Calculated properties

Au$_{3}$AlO$_{6}$ (No. 12), +1% uniaxial strain along [010], other dimensions held
functional: DD-r2SCANH
theoretical smallest valence-to-conduction band gap at the same k-point: 2.615 eV

SnHfS$_{3}$Se (No. 6)
functional: Hartree-Fock
theoretical smallest valence-to-conduction band gap at the same k-point: 7.192 eV